| Compound | Space group | System | Method | Remark | Result |
|---|---|---|---|---|---|
| Ru | - | biaxially strained by -1.6% in the (0001) plane | r2SCAN | - | electronic density of states near the Fermi level (within about 0.2 eV) 0.741 states/eV per atom; mean Fermi velocity ⟨vF⟩ 7.411 10⁵ m/s; mean in-plane stress (negative in compression) -12.15 GPa |
| monoclinic Ti₂NbVO₈ | P2/m, monoclinic | - | MACE-MPA-0 (machine-learned potential) | - | wavenumber of the lowest-lying optical phonon at the Brillouin zone centre (negative if imaginary) -85.83 1/cm |
| orthorhombic Ga₄Al₃N₂As₅ | Imm2, orthorhombic | - | r2SCAN | - | mass density 4.793 g/cm³; mean NN distance 2.267 Å; unit-cell parameter a 3.767 Å; cell parameter along the b axis 3.803 Å; lattice parameter c 36.88 Å; N-site bond length averaged over the 4 nearest neighbours 2.102 Å |
| tetragonal Sc₄RuIr | I422, tetragonal | under an applied pressure of 4 GPa | r2SCAN+SOC | - | electronic density of states near the Fermi level (within about 0.2 eV) 0.882 states/eV per atom |
| orthorhombic AgSnTlS₃ | Cmcm, orthorhombic | biaxially strained by -1.6% in the (001) plane | r2SCAN | - | unit-cell parameter a 3.800 Å; cell parameter along the b axis 13.91 Å; lattice parameter c 10.66 Å; mass density 6.213 g/cm³; mean NN distance 2.530 Å; shortest Sn nearest-neighbour distance 2.598 Å |
| orthorhombic NiAl₃ | Pmmm, orthorhombic | - | r2SCAN | - | longest Ni bond length in the first coordination shell 2.783 Å |
| B6P2AsSb3 | P3m1 | - | TASK | doubtful: the gap is so narrow that the bands may be inverted | effective mass of electrons 0.37 m0 |
| orthorhombic BaAu | Pnma, orthorhombic | - | r2SCAN | - | electronic density of states near the Fermi level (within about 0.2 eV) 0.628 states/eV per atom |
| monoclinic HfZr₂Pt₄Bi₄ | C2, monoclinic | - | HSE06 | - | calculated band gap 0.78 eV |
| trigonal Ag₂Mn₂TiSe₆ | P-31m, trigonal | - | HSE06 | - | total magnetic moment per atom 0.73 Bohr magnetons per atom |
| tetragonal Cr₇Ge | I4/mmm, tetragonal | - | PET-OMat-S (machine-learned potential) | - | elastic stiffness c44 101.8 GPa; Poisson's ratio (Voigt–Reuss–Hill average) 0.207; longitudinal wave velocity of the polycrystalline aggregate 5.996 km s⁻¹; vt (polycrystal) 3.646 km s⁻¹; Debye temperature ΘD from the average sound velocity 523.9 K |
| rhombohedral RbAgC₂N₂ | R-3m, rhombohedral | - | LAK | - | onset energy of strong light absorption (abs. coeff. 10/μm) 3.905 eV; 589 nm reflectivity 5.948 %; RI at 589 nm 1.645; optical extinction coefficient at a wavelength of 589 nm 0.000; RI at 193 nm 1.632; optical extinction coefficient at a wavelength of 193 nm 0.318 |